Calculated properties

According to r²SCAN, Cu6AlSn [P-6m2] (remark: doubtful) has an energy of mixing from Cu3Sn and Cu3Al in the P63/mmc structure of 24.36 meV/atom.